First-principles data

Within HISS, a vacant In site near the interface of Al2O3 with In-terminated InP(001) (1.2 Å into the InP from interface 1, the upper cation-terminated (001) face of InP against Al2O3, at a site bonded to 2 O + 2 P) (remark: one site in one model; a metastable level in HSE06; the defect moves or rebonds away from this site; includes a wider rearrangement of the stack; not converged with the cell's size; the same calculation in HSE06 missed its lab check) is found to have a transition level above valence band of InP (+1/0) of 1.46 eV.